First-principles data

Mo2NbW3 [Imma]; r²SCAN; plasma frequency: 6.81 eV; rms Fermi velocity: 8.26 ×10⁵ m/s; resistivity times mean free path: 9.23 ×10⁻¹⁶ Ω m²; lowest plasma frequency: 6.67 eV; highest plasma frequency: 7.03 eV; resistivity times mean free path along best axis: 9.07 ×10⁻¹⁶ Ω m²
Fr2Hg3Po2 [C2/m]; r²SCAN+rVV10; reflectance (450 nm): 31 %; reflectance (550 nm): 32 %; reflectance (633 nm): 34 %; reflectance (650 nm): 34 %
FeNi6Pt5 [Immm]; r²SCAN; states at Fermi level with spin-orbit coupling: 1.08 per eV per atom; cohesive energy with spin-orbit coupling: 4.95 eV/atom
Ruddlesden–Popper Cd2Cl7Cs3; r²SCAN+rVV10 shifted to the HSE06 gap; onset of direct absorption at 1 per μm: 4.41 eV; theoretical onset above band gap: 0.56 eV; onset of direct absorption at 10 per μm: 5.93 eV; direct absorption at 589 nm: 0.00 per μm; efficiency of an ideal solar cell 0.5 μm thick by direct absorption: 0.0 %